First-principles data

Within r2SCAN-D4//ωB97X-D3(BJ), the gas-phase ion-pair formation e⁻ + SiCl3(OSiMe3) → SiCl2(OSiMe3)⁺ + Cl⁻ + e⁻ (remark: not checked against measurements) is found to have an Eth (thermochemical, 0 K) of 8.19 eV.
Within ωB97M-V//ωB97X-D3(BJ), the gas-phase ion-pair formation e⁻ + CH2FCN → CH2FC⁻ (as loosely held pieces) + N⁺ + e⁻ (parent molecule: fluoroacetonitrile) (remark: not checked against measurements) is found to have an Eth (thermochemical, 0 K) of 18.95 eV.